[r²SCAN] Ba4In2Te5Se3 (space group P1): average volume per atom = 36.2 Å^3/atom
[r²SCAN] Cs3KAg2As2 (space group Pm): average volume per atom = 35.4 Å^3/atom
[GGA-PBEsol] Lu3Sc3Ru4Al2 (space group I4/mmm): average volume per atom = 18.0 Å^3/atom
[GGA-PBEsol] TiVO4 (space group C2/m): average volume per atom = 11.5 Å^3/atom